First-principles data

When the reaction Hacac → acac* + H* (by O-H scission; Hacac = acetylacetone (enol)) on Ru(0001) (clean surface) (1.01 nm² of surface per supercell) is calculated with r2SCAN+rVV10, the d_TS(O–H) of the bond cleaved in the reaction is 1.35 Å and the TS imaginary frequency (lower bound) is 1346 1/cm.

We ran DFT-r2SCAN on molybdenum (Im3̄m, No. 229) (isotropic in-plane tensile strain, (100) orientation, out-of-plane lattice spacing optimized) and found that its average in-plane true stress at 9% biaxial strain is 30.3 GPa, its average in-plane true stress at 9.5% biaxial strain is 29.3 GPa and its average in-plane true stress at 10% biaxial strain is 25.6 GPa.

When the removal of one surface atom as InF(g) on initially bare InP(110), after adsorbing 0.7 HF per nm² (1.47 nm² cell) is calculated with rev-vdW-DF2//r2SCAN+rVV10 (remark: not checked against measurements; an upper bound), the E_removal (easiest site found, any ligands from the surface) is 2.04 eV.

We ran ωB97X-D3(BJ) on the transition state of the gas-phase ligand exchange TiBr4 + Al(CH3)3 → Ti(CH3)Br3 + Al(CH3)2Br (singlet path, step 2 of 2) and found that its magnitude of the imaginary vibrational frequency is 50 1/cm and its q_Hirshfeld (first reactant fragment) is -0.13 e.